Calculated properties

Within HSE06, B5P2AsSb2 (C2) is found to have an a of 10.82 Å, a b-axis length of 4.849 Å, a unit-cell edge length c of 7.650 Å, a density ρ of 5.077 g/cc and an average distance from each atom to its closest neighbor of 2.029 Å.

In2B2NAs3 (Amm2) (at 6 GPa) was studied in r2SCAN, where its a equals 2.741 Å, its b-axis length equals 7.143 Å, its unit-cell edge length c equals 13.40 Å, its density ρ equals 6.202 g/cc, its average distance from each atom to its closest neighbor equals 2.020 Å and its minimum first-shell distance around N equals 1.491 Å.

tetragonal Ga$_7$N$_2$P$_5$ (I$\bar{4}$m2, tetragonal) was studied in r2SCAN, where its a equals 3.682 Å, its unit-cell edge length c equals 35.92 Å, its density ρ equals 4.575 g/cc, its average distance from each atom to its closest neighbor equals 2.216 Å, its minimum first-shell distance around N equals 2.084 Å and its longest center-to-vertex distance in the N coordination polyhedron equals 2.084 Å.

tetragonal GaZn$_2$Cu$_5$ (I4/mmm, tetragonal) (ε_[110] = +3.6%, uniaxial) was studied in r2SCAN, where its a equals 3.878 Å, its unit-cell edge length c equals 13.19 Å, its density ρ equals 8.677 g/cc, its average distance from each atom to its closest neighbor equals 2.533 Å, its minimum first-shell distance around Zn equals 2.533 Å and its longest center-to-vertex distance in the Zn coordination polyhedron equals 2.763 Å.

In experiments on Nb4BaO6 (P4/mmm), a = 4.182, c = 8.213 Å (X-ray diffraction). Within r2SCAN, tetragonal Nb$_4$BaO$_6$ (P4/mmm, tetragonal) is found to have an a of 4.191 Å, a unit-cell edge length c of 8.215 Å, a density ρ of 6.961 g/cc and an average distance from each atom to its closest neighbor of 2.166 Å.

Within r2SCAN, tetragonal Cu$_3$CoSc$_4$ (P4/mmm, tetragonal) is found to have an a of 3.215 Å, a unit-cell edge length c of 12.88 Å, a density ρ of 5.358 g/cc and an average distance from each atom to its closest neighbor of 2.774 Å.

Within r2SCAN, rhombohedral MoSbF$_6$ (R$\bar{3}$, rhombohedral) is found to have an a of 5.297 Å, a unit-cell edge length c of 15.26 Å, a density ρ of 4.456 g/cc and an average distance from each atom to its closest neighbor of 2.078 Å.

Within r2SCAN, Hf5Cd4Al (P4/mmm) is found to have an a of 3.031 Å, a unit-cell edge length c of 22.10 Å, a density ρ of 11.20 g/cc, an average distance from each atom to its closest neighbor of 2.998 Å, a minimum first-shell distance around Al of 2.922 Å and a longest center-to-vertex distance in the Al coordination polyhedron of 3.031 Å.

Within r2SCAN, monoclinic In$_3$NiAg$_4$ (P2/m, monoclinic) is found to have an a of 4.699 Å, a b-axis length of 3.379 Å, a unit-cell edge length c of 9.390 Å, a density ρ of 9.380 g/cc, an average distance from each atom to its closest neighbor of 2.762 Å and a conventional unit-cell parameter β of 97.73 deg.

Within HSE06+D3, monoclinic V$_2$Se$_3$SH$_2$ (Pm, monoclinic) is found to have an a of 5.499 Å, a b-axis length of 3.177 Å, a unit-cell edge length c of 6.860 Å, a density ρ of 5.359 g/cc and an average distance from each atom to its closest neighbor of 2.133 Å.

Within PBEsol, GaAl3AsSb3 (P3m1) is found to have an a of 4.264 Å, a unit-cell edge length c of 14.06 Å, a density ρ of 4.432 g/cc, an average distance from each atom to its closest neighbor of 2.589 Å, a minimum first-shell distance around Sb of 2.636 Å and a longest center-to-vertex distance in the Sb coordination polyhedron of 2.672 Å.

Within HSE06, cubic BiInCs$_2$I$_6$ (Fm$\bar{3}$m, cubic) (biaxially strained by -1.5% in the (111) plane) is found to have an a of 12.60 Å, a density ρ of 4.495 g/cc, an average distance from each atom to its closest neighbor of 3.351 Å, a minimum first-shell distance around Bi of 3.067 Å, a longest center-to-vertex distance in the Bi coordination polyhedron of 3.067 Å and an out-of-plane strain ε$_⊥$ for the (111) orientation of 1.754 %.

triclinic CrGe$_2$F$_6$ (P$\bar{1}$, triclinic) was studied in rev-vdW-DF2, where its a equals 4.938 Å, its b-axis length equals 4.980 Å, its unit-cell edge length c equals 6.269 Å, its density ρ equals 3.563 g/cc and its average distance from each atom to its closest neighbor equals 1.910 Å.

Within r2SCAN, MnCoNi14 (Amm2) (-1.2% uniaxial strain along [010]) is found to have an a of 8.112 Å, a b-axis length of 4.886 Å, a unit-cell edge length c of 8.609 Å, a density ρ of 9.107 g/cc, an average distance from each atom to its closest neighbor of 2.439 Å and a minimum first-shell distance around Co of 2.439 Å.

NiAu2 (C2/m) (at 4 GPa) was studied in PBEsol, where its a equals 9.307 Å, its b-axis length equals 2.812 Å, its unit-cell edge length c equals 7.228 Å, its density ρ equals 17.29 g/cc, its average distance from each atom to its closest neighbor equals 2.543 Å and its minimum first-shell distance around Ni equals 2.423 Å.

Within r2SCAN, In4NAs3 (Pmm2) (+0.75% biaxial strain in the (001) plane) is found to have an a of 4.146 Å, a b-axis length of 8.389 Å, a unit-cell edge length c of 5.705 Å, a density ρ of 5.842 g/cc, an average distance from each atom to its closest neighbor of 2.417 Å and a minimum first-shell distance around In of 2.202 Å.